First-principles data

Rb4SnSiS6 (Cm) by r2SCAN+rVV10 -> Rb 4p PDOS per atom integrated over occupied states 6.0, centre of gravity of the occupied Rb 4p states with respect to the top of the valence band -9.89 eV, Sn 5s PDOS per atom integrated over occupied states 1.1, centre of gravity of the occupied Sn 5s states with respect to the top of the valence band -8.00 eV, Sn 5p PDOS per atom integrated over occupied states 2.0, Si 3p PDOS per atom integrated over occupied states 2.2
Y2MgHf (P4/mmm) by r2SCAN meta-GGA -> Y 4d PDOS per atom integrated over occupied states 2.3, band center ε_4d − E_F of occupied Y states -1.21 eV, Hf 5d PDOS per atom integrated over occupied states 2.9, band center ε_5d − E_F of occupied Hf states -1.02 eV
Rb2PoAt6 (I4/m) by r2SCAN+rVV10 -> Rb 4p PDOS per atom integrated over occupied states 6.0, centre of gravity of the occupied Rb 4p states with respect to the top of the valence band -10.54 eV, Po 6p PDOS per atom integrated over occupied states 3.3, centre of gravity of the occupied Po 6p states with respect to the top of the valence band -3.84 eV, At 6p PDOS per atom integrated over occupied states 5.3, centre of gravity of the occupied At 6p states with respect to the top of the valence band -1.25 eV
Mg4Pd3Cu (R-3m) by r2SCAN meta-GGA -> Pd 4d PDOS per atom integrated over occupied states 9.7, band center ε_4d − E_F of occupied Pd states -3.20 eV, Cu 3d PDOS per atom integrated over occupied states 9.9, band center ε_3d − E_F of occupied Cu states -3.04 eV
RhAu2Zn4 (I4/mmm) by r2SCAN meta-GGA -> Rh 4d PDOS per atom integrated over occupied states 8.9, band center ε_4d − E_F of occupied Rh states -2.34 eV, Au 5d PDOS per atom integrated over occupied states 9.8, band center ε_5d − E_F of occupied Au states -5.05 eV, Zn 3d PDOS per atom integrated over occupied states 10, band center ε_3d − E_F of occupied Zn states -7.42 eV
CsCm(SeO4)2 (P-3) by r2SCAN meta-GGA -> Cs 5p PDOS per atom integrated over occupied states 6.0, centre of gravity of the occupied Cs 5p states with respect to the top of the valence band -5.94 eV, Cm 6d orbital occupancy per atom 1.1, centre of the filled Cm 6d band with respect to the valence band maximum -3.79 eV, Cm 5f orbital occupancy per atom 7.1, centre of the filled Cm 5f band with respect to the valence band maximum -0.59 eV
TiTaCu2Si4 (P4mm) by r2SCAN meta-GGA -> Si 3p PDOS per atom integrated over occupied states 2.9, band center ε_3p − E_F of occupied Si states -4.06 eV
La3SbO3 (C2/m) by r2SCAN meta-GGA -> La 5d PDOS per atom integrated over occupied states 1.4, centre of gravity of the occupied La 5d states with respect to the top of the valence band -4.12 eV, La 4f PDOS per atom integrated over occupied states 0.2, centre of gravity of the occupied La 4f states with respect to the top of the valence band -3.40 eV, Sb 5s PDOS per atom integrated over occupied states 1.6, centre of gravity of the occupied Sb 5s states with respect to the top of the valence band -8.60 eV
Na2Tl2IrO6 (C2/m) by r2SCAN meta-GGA -> Tl 6s PDOS per atom integrated over occupied states 1.0, band center ε_6s − E_F of occupied Tl states -5.56 eV, Tl 6p PDOS per atom integrated over occupied states 0.7, band center ε_6p − E_F of occupied Tl states -4.39 eV, Ir 5d PDOS per atom integrated over occupied states 6.5, band center ε_5d − E_F of occupied Ir states -3.84 eV
Ba2YIrO6 (Fm-3m) by r2SCAN meta-GGA -> Ba 5p PDOS per atom integrated over occupied states 5.9, band center ε_5p − E_F of occupied Ba states -12.26 eV, Y 4d PDOS per atom integrated over occupied states 1.3, band center ε_4d − E_F of occupied Y states -3.88 eV, Ir 5d PDOS per atom integrated over occupied states 6.3, band center ε_5d − E_F of occupied Ir states -4.67 eV
ordered Cs0.5K0.5TlF2 (P2/m) by r2SCAN meta-GGA -> Cs 5p PDOS per atom integrated over occupied states 5.9, centre of gravity of the occupied Cs 5p states with respect to the top of the valence band -6.59 eV, K 3p PDOS per atom integrated over occupied states 6.0, centre of gravity of the occupied K 3p states with respect to the top of the valence band -11.89 eV, Tl 6s PDOS per atom integrated over occupied states 1.8, centre of gravity of the occupied Tl 6s states with respect to the top of the valence band -2.92 eV
MnPd9Cu2 (P4/mmm) by r2SCAN meta-GGA -> Mn 3d PDOS per atom integrated over occupied states 5.4, band center ε_3d − E_F of occupied Mn states -2.92 eV, Pd 4d PDOS per atom integrated over occupied states 9.3, band center ε_4d − E_F of occupied Pd states -2.69 eV, Cu 3d PDOS per atom integrated over occupied states 9.8, band center ε_3d − E_F of occupied Cu states -2.09 eV